Task: estimate the DFT (r2SCAN) result for Ru₆Zn₂SiGe₃ (space group I4mm, tetragonal).
Answer: DOS within ~0.4 eV of E_F 0.602 states/eV per atom and highest phonon frequency at q = 0 for the cell used in the calculation 308.9 cm^-1